hydroxylated wurtzite ZnO(0001), with 5.6 bridging OH per nm², surface Zn atom (bonded to 3 O; 1.3 Å below the adsorbate-free surface's top heavy atom) beside reacted AlEt3 (split into C4H10Al (on O) and C2H5 (on Zn)), coverage 0.92 per nm² by HSE06 ΔSCF on r²SCAN+rVV10 geometries (remark: its lab check passed, but had no case like this; the slab has an unscreened polarization field; the slab's own field lowers the top's lines by roughly 0.2 eV against the substrate's; its calibration, in a metal, may not carry over; other products may be lower) -> Zn 2p3/2 core ionization energy (relative to the vacuum level of the surface with no adsorbate, calibrated using one experimental peak) 1024.55 eV